Calculated properties

| Crystal | System | Method | Remark | Result |
|---|---|---|---|---|
| amorphous Si$_{2}$N$_{2}$O with surface coverages of 1.7 nm⁻² for NH$_{2}$, 3.4 nm⁻² for OH and 3.4 nm⁻² for NH | reaction N-H* + Si3H8 → N-SiH2(SiH3)* + SiH4, 1.18 nm² cell, gas at 10 Pa | transition-state theory on optB88-vdW//r²SCAN+rVV10 | r2SCAN+rVV10 missed its lab check on sticking probabilities; its edge-sharing tetrahedra may be unusually reactive; one patch of a glass that a learned potential made; the slab has a lower form; with estimated vibrations | log10 of the rate constant of the reaction from the adsorbed state in s⁻¹ (250 °C) -3.8 |
| a-InGaZnO$_{4}$ at a low density of 5.24 g/cm³ | Zn atom (bonded to 4 O; 2.14 Å from the defect) at an O vacancy holding one H (charge +1; as H on metal; the missing O was bonded to 1 Ga and 2 Zn; nearest metals Ga at 1.6 Å, Zn at 2.0 Å, Zn at 2.1 Å, Zn at 3.4 Å and Ga at 3.6 Å) | r2SCAN meta-GGA | such values missed their lab check; a learned potential made the glass | quadrupole coupling C_Q of ⁶⁷Zn 29.4 MHz; field-gradient asymmetry η 0.69 |